DFT results

1. cinnabar CdTe [P3121], As substituting for Te, 1 in 12: PBEsol calculated occupied-unoccupied gap 0.000 eV